Calculated properties

At the DFT-LDA level, ZrTa₂Al₄ [I4/mmm] shows a density of states within about 0.2 eV of the Fermi level of 0.335 states/eV per atom.